DFT results

HSE06 predicts that Tl2KCsTe2 (P-3m1, trigonal) has a calculated lowest direct bandgap of 2.28 eV, a calculated band gap with SOC of 1.28 eV and a calculated minimum direct band gap with spin-orbit coupling of 1.69 eV.

r2SCAN predicts that RuMnZr2 (Fm-3m, cubic) has a perceptual lightness L* of 77, a CIE 1976 a* coordinate of 1, a b* (CIELAB color) of 4 and a C* of 4.

r2SCAN+rVV10 gives C13H12BrF3O2 (P21, monoclinic) an EFG tensor eigenvalue V_zz for Br of 73.2 ×10²¹ V/m², an electric field gradient asymmetry η at the bromine nucleus of 0.15, a magnitude of the Br quadrupole coupling constant of 547 MHz and a highest Br NQR frequency of 274 MHz.

r2SCAN+rVV10 gives C14H16N6O2 (Cc, monoclinic) an energy offset between the first and second valence bands of 0.00 eV.

r2SCAN predicts that Sc2Rh3Zn2 (C2/m) has an ε″ (interband, 3 eV) of 11 and an ε″ (interband, 5 eV) of 9.9.

r2SCAN predicts that Ir4MgSc (F-43m, cubic) has a perceptual lightness L* of 88, a CIE 1976 a* coordinate of -6, a b* (CIELAB color) of 2 and a C* of 6.

r2SCAN gives Mo4W5V (P4/mmm, tetragonal) a reflectance at a wavelength of 450 nm of 55 %, a reflectance at a wavelength of 550 nm of 55 %, a reflectance at a wavelength of 633 nm of 58 % and a reflectance at a wavelength of 650 nm of 58 %.

r2SCAN gives PrCrGe3 (P63/mmc) an E_form of -0.4 eV/atom.